First-principles data

Crystal & System & Theory & Remark & Result \\
\hline
amorphous HfO2 with 6.7 OH per nm² & (cyclopentadienyl)indium adsorbed on a full inhibitor layer of (dimethylamino)trimethylsilane (bound by SiMe3(NMe2) + H* → SiC3H9* + C2H7N; 2.5 per nm²), less one molecule per cell,, 1.19 nm² cell, gas at 10 Pa & transition-state theory on ωB97M-V//r2SCAN+rVV10 & not checked against measurements; one patch of a glass that a learned potential made; with estimated vibrations & log10 of the equilibrium fractional coverage by the intact molecule at 250 °C, ignoring reactions -4.8 \\
α-cristobalite SiO2(101) with 4.9 Si-H per nm² & tetrakis(ethylmethylamido)hafnium adsorbed, 1.63 nm² cell & transition-state theory on HSE06-D3(BJ)//r2SCAN+rVV10 & not checked against measurements & lg(k$_{des}$/s⁻¹), molecular desorption, T = 150 °C 9.8; lg(k$_{des}$/s⁻¹), molecular desorption, T = 250 °C 11.5; lg(k$_{des}$/s⁻¹), molecular desorption, T = 350 °C 12.7 \\
bare W(110) slab & reaction Hf(MeCp)2Me2 → C14H19Hf* + H* (by C-H scission; Hf(MeCp)2Me2 = dimethylbis(methylcyclopentadienyl)hafnium) at a full inhibitor layer of butanethiol (bound by BuSH → C4H9S* + ½ H2; 6.1 per nm²), less one molecule per cell,, simulation cell cross-section 1.48 nm² & optB88-vdW//r2SCAN+rVV10 & not checked against measurements; a product has no bond to the surface, and might desorb; the reference layer relaxed to a lower form & ΔE$_{rxn}$ (separated reactants → adsorbed products) 0.36 eV \\
bare TiN(100) slab & reaction RuO4 → RuO3* + O* at a full inhibitor layer of iodoethane (bound by EtI → C2H5* + I*; 1.7 per nm²), less one molecule per cell,, 1.78 nm² periodic slab, gas held at 10 Pa & transition-state theory on rev-vdW-DF2//r2SCAN+rVV10 & not checked against measurements; from a constrained structure, not a true saddle; its electronic state is in doubt; no saddle was found; other bonds change too; with estimated vibrations & log10 of the net turnover frequency in s⁻¹ at 150 °C, neglecting competing reactions 4.3; log10 of the net turnover frequency in s⁻¹ at 250 °C, neglecting competing reactions 4.3; log10 of the net turnover frequency in s⁻¹ at 350 °C, neglecting competing reactions 4.2 \\
bare Ru(0001) slab & reaction Hf(NMe2)4 → C8H23HfN4* + H* (by C-H scission; Hf(NMe2)4 = tetrakis(dimethylamido)hafnium) at a full inhibitor layer of diethyl disulfide (bound by Et2S2 → 2 C2H5S*; 2.5 per nm²), 1.57 nm² periodic slab, gas held at 10 Pa & transition-state theory on optB88-vdW//r2SCAN+rVV10 & not checked against measurements; the inhibitors move aside, over an unknown barrier; with estimated vibrations & Arrhenius E$_a$ of the reaction from the adsorbed state at 250 °C 1.03 eV; log10 of the first-order rate constant for reaction of the adsorbed species, in s⁻¹, at 250 °C -1.3; log10 of the back-reaction rate constant in s⁻¹ at 250 °C 11.0; log10 of the reactive sticking coefficient at 250 °C -13.0 \\
bare Cu(100) slab & reaction Hf(NMe2)4 → C8H23HfN4* + H* (by C-H scission; Hf(NMe2)4 = tetrakis(dimethylamido)hafnium) at a full inhibitor layer of butanethiol (bound by BuSH → C4H9S* + ½ H2; 5.9 per nm²), less one molecule per cell,, simulation cell cross-section 1.01 nm² & rev-vdW-DF2//r2SCAN+rVV10 & not checked against measurements; a product has no bond to the surface, and might desorb; the reference layer relaxed to a lower form & ΔE$_{rxn}$ (separated reactants → adsorbed products) 0.90 eV \\